First-principles data

| Crystal | Symmetry | Case | Theory | Remark | γ<sub>surf</sub> [J/m²] |
|---|---|---|---|---|---|
| MnMoN<sub>2</sub>(11-20) slab | P6<sub>3</sub>/mmc | thickness t = 4.2 Å | DFT (PBE) | doubtful: it includes the strain energy of another functional's geometry | 2.58 |
| L12 Fe<sub>3</sub>Ge(111) slab | - | thickness t = 8.4 Å | DFT (r2SCAN) | doubtful: it includes the strain energy of another functional's geometry | 1.75 |
| LiRuIn<sub>2</sub>(110) slab | Fm-3m | thickness t = 9.1 Å | PET-MAD-S 1.6 (machine-learned potential) | - | 0.99 |
| InAlO3 | C2/m | (001) surface, 5.9 Å film | MACE-MPA-0 (machine-learned potential) | - | 1.12 |